Calculated properties

TiCu3 (Pm-3m), on the lattice of TiPd3 by DFT (LDA) (remark: without LO-TO splitting) => highest zone-center phonon 178 cm⁻¹
trigonal Sn₃Se₄Te₂ (P3̄m1, trigonal), ε_[112̄0] = +1.6%, uniaxial by rVV10 (remark: doubtful: it relaxed to a cell whose proportions differ from the given one's by over 8%; without LO-TO splitting) => highest zone-center phonon 200 cm⁻¹